Within PBEsol on r²SCAN geometries, the mean line of the regular Ti atoms inside the electrode in a stack of monoclinic HfO2(001) between Ti3AlC(001) electrodes (remark: one small model of the interface) is found to have an RMS deviation of per-atom initial-state Ti 2p shifts from their mean of 0.14 eV.